Computed values

rev-vdW-DF2 gives atomic I adsorbed on Al-terminated θ-CuAl2(001) precovered with 13.7 O per nm² (1.46 nm² cell) (remark: the surface itself rearranges; the layer rearranges into a lower form than its reference; the layer has a lower arrangement that the search missed; may include a further rebuilding of the surface) a shortest I–Al bond length between adsorbate and surface of 2.73 Å. rev-vdW-DF2 predicts that Al(CH3)3I(ads) on Al3Ta(110) with Al termination has a shortest I–Al bond length between adsorbate and surface of 2.74 Å, a maximum Al–C bond distance in the adsorbate of 2.03 Å and an intramolecular Al–I bond length of the adsorbed species of 2.87 Å.